DFT results

compound, space group, system, method, remark, result
Sc2NiAs, Amm2, -, r²SCAN+rVV10, -, bulk modulus B0 113 GPa
(100)-oriented AlITe surface, Pnma, -, r²SCAN+rVV10, -, surface formation energy 0.12 J/m²
(111)-oriented Pd4Si2Y surface, P42/mnm, -, DFT-r2SCAN, -, surface formation energy 1.58 J/m²
Cu3Au-type Cu3Pt, -, -, DFT-r2SCAN, -, volume per atom 12.6 Å³ per atom
Bi6Ca5Tl2, Pbam, -, r²SCAN+rVV10, -, bulk modulus B0 34 GPa
(103)-oriented C3TiV2 surface, Immm, -, DFT-r2SCAN, -, work function φ 4.05 eV
Re2B3, P63/mmc, (10-10) surface, RPBE, "on (10−10), nearest to Re", DFT-RPBE energy of side-by-side CH4 dissociation products -0.39 eV
GaTe2Y3, C2/m, -, DFT-r2SCAN, -, shear modulus G 35 GPa; Young's modulus E 88 GPa
N5Nb4, I4/m, K in dilute solid solution, DFT-r2SCAN, -, ΔH_sol(K on Nb site) 2.94 eV; enthalpy of solution of K substituting for Nb at the solubility limit 4.07 eV; misfit volume of substitutional potassium on the niobium sublattice 10.3 Å^3; Eb(K_Nb–vacancy) 0.33 eV
(001)-oriented Te4TiZr surface, P2/m, -, rev-vdW-DF2, -, work function φ 5.09 eV
CsNaO5Si2, Pna21, -, DFT-HSE06, -, computed smallest direct gap 6.34 eV; computed E_gap with SO coupling 6.34 eV
BeCdGe2P4, I-4, -, DFT-r2SCAN, -, volume per atom 19.9 Å³ per atom
(1-11)-oriented Ga3In28O48Sb surface, P-1, -, DFT-r2SCAN, may be polar, surface formation energy 0.96 J/m²
Ca3Ga4O9, P-1, -, DFT-HSE06, -, magnetic moment per atom 0.00 μB/atom
Li2Ni3Si3O10, C2/c, -, r²SCAN+U, -, shear modulus G 63 GPa; Young's modulus E 159 GPa
BaO8V3, P21/m, -, r²SCAN+U+rVV10, -, magnetic moment per atom 0.00 μB/atom